First-principles data

Calculations on a neutral Sb vacancy (VSb) (next to 2 Al and 2 Ga) in Ga2Al2PSb3 [P-4m2] (32-atom cell) with PBE (remark: doubtful) yield a net spin moment of the cell of 0.197 μB and a largest spin moment on one atom of 0.049 μB. With r²SCAN, we obtain for a Cl-for-O substitution (ClO) (2-fold site) in zinc tungstate (ZnWO4) [P2/c] (1 in 16) a net spin moment of the cell of 1 μB. With HSE06, we obtain for C substituting for N (site 3 of 5) in Sc3InN4 [Pmmm] (1 in 16) (remark: doubtful) a net spin moment of the cell of 0.498 μB and a largest spin moment on one atom of 0.147 μB. Calculations on an Au-for-Co substitution (AuCo) in CoNi3Al4 [P4/mmm] (1 in 4) with PBEsol (remark: doubtful) yield a net spin moment of the cell of 1.394 μB. Calculations on neutral F at an interstitial site (F_{i}) in silver chromium diselenide (AgCrSe2) [R3m] (under +1% of biaxial strain in the (0001) plane, 28-atom cell) with r²SCAN yield a net spin moment of the cell of 20 μB and a largest spin moment on one atom of 2.959 μB. Calculations on a Ga-for-Si substitution (GaSi) in nickel orthosilicate spinel (1 in 4) with PBEsol yield a net spin moment of the cell of 15 μB and a largest spin moment on one atom of 1.514 μB. With PBEsol+D3(BJ), we obtain for a S-for-F substitution (SF) in rhombohedral gallium fluoride (16.7% S) a net spin moment of the cell of 1 μB and a largest spin moment on one atom of 0.547 μB. Calculations on Ti substituting for Al in AlBNP [P-6m2] (1 in 9) with r2SCAN+rVV10 (remark: doubtful: the moment doesn't fit the electron count, so bands are partly filled on this k-mesh) yield a net spin moment of the cell of 0.556 μB and a largest spin moment on one atom of 0.051 μB. Calculations on Bi substituting for Si (site 3 of 4) in SiO2 [P1] (25% Bi) with rSCAN yield a net spin moment of the cell of 1 μB and a largest spin moment on one atom of 0.200 μB. With PBEsol, we obtain for a Cu-for-Pd substitution (CuPd) (site 2 of 2) in Co4Pd3 [C2/m] (6.67% Cu) a net spin moment of the cell of 39.58 μB and a largest spin moment on one atom of 1.848 μB. With LDA, we obtain for In substituting for Zr in Ba2ZrSnO6 [P4/mmm] (1 in 4) (remark: doubtful) a net spin moment of the cell of 0.275 μB and a largest spin moment on one atom of 0.025 μB. Calculations on neutral H at an interstitial site (H_{i}) in GeBi2Sb2S7 [P3m1] (36-atom cell) with vdW-DF-C09 (remark: doubtful) yield a net spin moment of the cell of 0.001 μB and a largest spin moment on one atom of 0.000 μB.